First-principles data

## Zn₂SnO₄ (P₄₁₂₂), with 6.25% of Zn replaced by Sb (1.5 × 10^21 cm^-3), charge-neutral periodic doping, site bonded to 4 oxygen atoms, cell fixed to the undoped r2SCAN lattice, dopant site symmetry 2, no spin-orbit interaction
DFT (r2SCAN) results
remark: the same calculation in HSE06 missed its lab check
electron optical mass: 0.540 m0
intraband plasma frequency: 1.99 eV